Calculated properties

[r²SCAN+rVV10 with HSE06 band edges] HgCdTe2(112) [zincblende (110)]/BaAgSb(10-12): valence-band edge of the film above that of the substrate = -0.80 eV, conduction-band edge of the film above that of the substrate = -0.72 eV
[r²SCAN+rVV10] I-42d AgInSe2(110) on P-4m2 AlInAs2(100) [zincblende (110)] (remark: not checked against measurements): valence-band edge of the film above that of the substrate = -0.38 eV, conduction-band edge of the film above that of the substrate = -1.16 eV
[r²SCAN+rVV10 with HSE06 band edges] BaSiN2(010)/KLaTe2(11-20): valence-band edge of the film above that of the substrate = -0.25 eV, conduction-band edge of the film above that of the substrate = 1.93 eV
[HSE06] I-42d CdGeAs2(110) on I-42d CdSiAs2(110), fit 3 (remark: this method missed its lab check): valence-band edge of the film above that of the substrate = 0.27 eV, conduction-band edge of the film above that of the substrate = -0.74 eV
[r²SCAN+rVV10 with HSE06 band edges] tetragonal ZrO2(101)/V2O5(001): valence-band edge of the film above that of the substrate = 1.47 eV, conduction-band edge of the film above that of the substrate = 4.33 eV
[r²SCAN+rVV10 with HSE06 band edges] LaAsTe(101)/La2Hf2O7(110): valence-band edge of the film above that of the substrate = 3.72 eV, conduction-band edge of the film above that of the substrate = -1.73 eV
[r²SCAN+rVV10 with HSE06 band edges] monoclinic HfZrO4(001) [ferroelectric hafnia (100)]/CaMoO4(001): valence-band edge of the film above that of the substrate = 0.57 eV, conduction-band edge of the film above that of the substrate = 1.47 eV
[r²SCAN+rVV10 with HSE06 band edges] Cu2HgSiTe4(001)/CdZnTe2(001) [zincblende (100)]: valence-band edge of the film above that of the substrate = -0.16 eV, conduction-band edge of the film above that of the substrate = -0.99 eV
[r²SCAN+rVV10 with HSE06 band edges] P4/nmm PbClF(001) on P63/m AcBr3(10-11): valence-band edge of the film above that of the substrate = -0.74 eV
[r²SCAN+rVV10 with HSE06 band edges] CuInS2(101)/PrCuS2(001) (remark: 4f levels left out): valence-band edge of the film above that of the substrate = -0.22 eV, conduction-band edge of the film above that of the substrate = -1.09 eV
[r²SCAN+rVV10 with HSE06 band edges] R3m BaTiO3(11-20) on Ibam SiSe2(010): valence-band edge of the film above that of the substrate = -0.69 eV, conduction-band edge of the film above that of the substrate = 0.32 eV
[r²SCAN+rVV10 with HSE06 band edges] P-4m2 AlInAs2(100) [zincblende (110)] on Aea2 Si2CN4(100): valence-band edge of the film above that of the substrate = 1.31 eV, conduction-band edge of the film above that of the substrate = -3.06 eV
[r²SCAN+rVV10 with HSE06 band edges] hexagonal CdS(10-10)/cubic CdSe(100): valence-band edge of the film above that of the substrate = -0.58 eV, conduction-band edge of the film above that of the substrate = 0.22 eV
[r²SCAN+rVV10 with HSE06 band edges] Cu3VSe4(100)/orthorhombic BaTiO3(100): valence-band edge of the film above that of the substrate = 0.30 eV, conduction-band edge of the film above that of the substrate = -1.51 eV
[r²SCAN+rVV10 with HSE06 band edges] Ia-3 Tm2O3(110) on Fm-3m ZrO2(110) (remark: 4f levels left out): valence-band edge of the film above that of the substrate = -0.40 eV, conduction-band edge of the film above that of the substrate = 0.25 eV
[r²SCAN+rVV10 with HSE06 band edges] I-42d AgInSe2(110) on I4/m Ba2CaWO6(112): valence-band edge of the film above that of the substrate = 2.52 eV, conduction-band edge of the film above that of the substrate = -0.84 eV
[r²SCAN+rVV10 with dielectric-dependent hybrid r²SCAN band edges] GaAs(110)/Ga2AsP(100) [zincblende (110)], coincidence cell 3 (remark: this method missed its lab check): valence-band edge of the film above that of the substrate = 0.16 eV, conduction-band edge of the film above that of the substrate = -0.34 eV
[r²SCAN+rVV10 with HSE06 band edges] P3121 Te(10-10) on P63mc KSnAs(10-10): valence-band edge of the film above that of the substrate = -0.39 eV, conduction-band edge of the film above that of the substrate = -0.84 eV
[r²SCAN+rVV10 with HSE06 band edges] F-43m InAs(110) on F-43m AlSb(110): valence-band edge of the film above that of the substrate = -0.16 eV; vs experimental value: the interface of InAs with AlSb: valence band offset = 0.11 eV (AlSb's edge is the higher, 300 K)
[r²SCAN+rVV10 with HSE06 band edges] cubic GaN(110)/Ag2SO4(011): valence-band edge of the film above that of the substrate = 1.04 eV, conduction-band edge of the film above that of the substrate = 0.88 eV
[r²SCAN+rVV10] AgAlSe2(110)/CdGeAs2(110), coincidence cell 3 (remark: this method missed its lab check): valence-band edge of the film above that of the substrate = -0.87 eV, conduction-band edge of the film above that of the substrate = 0.78 eV
[r²SCAN+rVV10 with dielectric-dependent hybrid r²SCAN band edges] Si(100)/Si3Ge(110) [diamond structure (100)], coincidence cell 2 (remark: not checked against measurements): valence-band edge of the film above that of the substrate = -0.26 eV, conduction-band edge of the film above that of the substrate = 0.05 eV; vs experimental value: the interface of Si with Si0.75Ge0.25: valence band offset = 180 meV (Si0.75Ge0.25's edge is the higher, film, strained, on unstrained Si (y = 0), error 60 meV, in situ x-ray photoemission), conduction band offset = 20 meV (Si0.75Ge0.25's edge is the higher, film, SiGe compressively strained on unstrained Si, type II, heavily doped, uncertainty at least 60 meV, X-ray photoelectron spectroscopy)
[r²SCAN+rVV10 with HSE06 band edges] SrIn2P2(0001)/SiO2(110) (I-42d): valence-band edge of the film above that of the substrate = 4.21 eV, conduction-band edge of the film above that of the substrate = -2.62 eV
[r²SCAN+rVV10 with HSE06 band edges] Th3P4(110)/InP(110): valence-band edge of the film above that of the substrate = 0.33 eV, conduction-band edge of the film above that of the substrate = -0.51 eV